Computed values

K4Ba4Hg4BiSb3 (space group P-43m) | SevenNet-l3i5 (machine-learned potential) | bulk modulus B0: 19 GPa
Zn6Te5S (space group P31m) | PET-OMAD-S (machine-learned potential) | bulk modulus B0: 52 GPa
Ta3V3Pt2 (space group R32) | MACE-MPA-0 (machine-learned potential) | bulk modulus B0: 240 GPa
Ba3As2Bi (space group P-62m) | PBEsol | bulk modulus B0: 33 GPa
Hg5S2Te3 (space group I-4m2) | Stillinger-Weber (force field) | bulk modulus B0: 50 GPa
TaRh (space group P4/mmm) | PET-OMAD-S (machine-learned potential) | bulk modulus B0: 235 GPa
SrCa2Cu9 (space group C2/m) | PBEsol (remark: doubtful: it relaxed to a cell whose proportions differ from the given one's by over 8%) | bulk modulus B0: 83 GPa
Mg2Cd2HgTe5 (space group Imm2) | PET-MAD-S 1.6 (machine-learned potential) | bulk modulus B0: 37 GPa
IrRh2Co5 (space group C222_1) | PET-OMat-S (machine-learned potential) | bulk modulus B0: 96 GPa
Fe4Pt4Ni (space group I4/mmm) | PBEsol | bulk modulus B0: 223 GPa
W2IrRh3Al2 (space group I4mm) | PET-MAD-S 1.6 (machine-learned potential) | bulk modulus B0: 218 GPa
Y4CTe2 (space group C2/m) | PBEsol | bulk modulus B0: 70 GPa
Pd5AuAl6 (space group P2/m) | PBEsol | bulk modulus B0: 166 GPa
CoSiGe (space group F-43m) | PET-OMat-S (machine-learned potential) | bulk modulus B0: 147 GPa
LiAgSc2Se4 (space group I-4) | PBEsol | bulk modulus B0: 41 GPa
Ta4AuC3 (space group P63/mmc) | PET-OMAD-S (machine-learned potential) | bulk modulus B0: 248 GPa
MgIn2Ga2 (space group P4/mbm) | PET-MAD-S 1.6 (machine-learned potential) | bulk modulus B0: 45 GPa
V6RhNi (space group Pm-3) | HSE06 | bulk modulus B0: 237 GPa
CsLi3Ta3NbS12 (space group R-3) | MACE-MPA-0 (machine-learned potential) | bulk modulus B0: 61 GPa
Ti3InAl4N8 (space group P3m1) | PET-OMat-S (machine-learned potential) | bulk modulus B0: 169 GPa
Ti3TaRu4 (space group P4/mmm) | PBEsol | bulk modulus B0: 242 GPa
Zr2TiSnO8 (space group Pmma) | rigid-ion Morse (force field) | bulk modulus B0: 243 GPa
Au3CuSn3 (space group R-3) | PBEsol | bulk modulus B0: 48 GPa
Mg3HgTe4 (space group P-43m) | WC | bulk modulus B0: 39 GPa